{"formula": "PdIn6Sn2", "sg": "Amm2", "xc": "r2SCAN", "mean Bader basin volume (Pd) [Å³]": 21.2, "mean Bader basin volume (In) [Å³]": 24.0, "mean Bader basin volume (Sn) [Å³]": 29.4}
{"formula": "YTi2Co3", "sg": "No. 123", "xc": "r2SCAN", "mean Bader basin volume (Y) [Å³]": 15.1, "mean Bader basin volume (Ti) [Å³]": 10.2, "mean Bader basin volume (Co) [Å³]": 18.4}